Task: estimate the PBEsol result for TaTiCN in Imm2.
Answer: room-temperature resistivity 83 μΩ cm